| compound | symmetry | method | electron density of states mass [m_e] | effective density of conduction states at 300 K [per cm³] | distance to the next conduction band [eV] | hole mass [m_e] | hole density of states mass [m_e] | effective density of valence states at 300 K [per cm³] |
|---|---|---|---|---|---|---|---|---|
| monoclinic C12H11N2O8V | P2_1/m | r²SCAN+rVV10 | 3.4 | 1.6e+20 | 0.21 | 3.4 | 3.5 | 1.6e+20 |